Computed values

trigonal InGaS$_2$ (space group P-3m1), on the lattice of InGaSe2 by PBE+D3(BJ) => CBM effective mass 0.17 m_e
Zr3Si3N8 (space group R3), -3% biaxial strain in the (0001) plane by PBE => CBM effective mass 1.29 m_e